## TaRu4Au (F-43m), at the lattice parameters of TaFe4Au
HSE06 hybrid DFT results
Poisson's ratio (Hill average): 0.391
longitudinal speed of sound in a polycrystal: 5.743 km/s
transverse speed of sound in a polycrystal: 2.431 km/s
elastic Debye temperature: 339.8 K

## Hf4O (Pm-3m)
r2SCAN meta-GGA results
Poisson's ratio (Hill average): 0.255
longitudinal speed of sound in a polycrystal: 4.394 km/s
transverse speed of sound in a polycrystal: 2.520 km/s
elastic Debye temperature: 318.0 K